Calculated properties

Within DFT-r2SCAN, GdSbTe$_{3}$ (R3m, #160) is found to have a maximum local moment m$_{max}$ of 7.03 Bohr magnetons, a saturation magnetization of 0.00 T and an energetic preference for ferromagnetism over the lowest-lying alternative ordering of -1 meV per magnetic atom.
Within DFT-r2SCAN, Sr$_{2}$NdMn$_{2}$O$_{7}$ (I4/mmm, #139) (remark: 4f moments left out; the magnetic order is undecided) is found to have a maximum local moment m$_{max}$ of 2.93 Bohr magnetons, a saturation magnetization of 0.55 T, an absolute DOS spin polarization at E$_{F}$ of 100 % and an energetic preference for ferromagnetism over the lowest-lying alternative ordering of 4 meV per magnetic atom.
Within r²SCAN+U, MnPa4O10 (I4/m) (remark: the magnetic order is undecided) is found to have a maximum local moment m$_{max}$ of 4.45 Bohr magnetons, a saturation magnetization of 0.18 T, an absolute DOS spin polarization at E$_{F}$ of 99 % and an energetic preference for ferromagnetism over the lowest-lying alternative ordering of -7 meV per magnetic atom.
Within DFT-r2SCAN, UNiZn (P$\bar{6}$2m, #189) is found to have a maximum local moment m$_{max}$ of 1.95 Bohr magnetons, a saturation magnetization of 0.00 T, an absolute DOS spin polarization at E$_{F}$ of 0.00 % and an energetic preference for ferromagnetism over the lowest-lying alternative ordering of -11 meV per magnetic atom.
HfNi3Ge2 (C2/m) was studied in DFT-r2SCAN (remark: the magnetic order is undecided), where its maximum local moment m$_{max}$ equals 0.22 Bohr magnetons, its saturation magnetization equals 0.00 T, its absolute DOS spin polarization at E$_{F}$ equals 0.00 % and its energetic preference for ferromagnetism over the lowest-lying alternative ordering equals -2 meV per magnetic atom.
Ti$_{2}$ZnO (Cmcm, #63) was studied in DFT-r2SCAN (remark: the magnetic order is undecided), where its maximum local moment m$_{max}$ equals 0.39 Bohr magnetons, its saturation magnetization equals 0.00 T, its absolute DOS spin polarization at E$_{F}$ equals 0.00 % and its energetic preference for ferromagnetism over the lowest-lying alternative ordering equals -3 meV per magnetic atom.
Hf6Fe16Si7 (Fm-3m) was studied in DFT-r2SCAN, where its maximum local moment m$_{max}$ equals 2.40 Bohr magnetons, its saturation magnetization equals 0.00 T, its absolute DOS spin polarization at E$_{F}$ equals 0.00 % and its energetic preference for ferromagnetism over the lowest-lying alternative ordering equals -18 meV per magnetic atom.
Within r²SCAN+rVV10, La$_{3}$ZnSi$_{2}$ (Cmcm, #63) is found to have a maximum local moment m$_{max}$ of 0.10 Bohr magnetons, a saturation magnetization of 0.00 T, an absolute DOS spin polarization at E$_{F}$ of 0.00 % and an energetic preference for ferromagnetism over the lowest-lying alternative ordering of -7 meV per magnetic atom.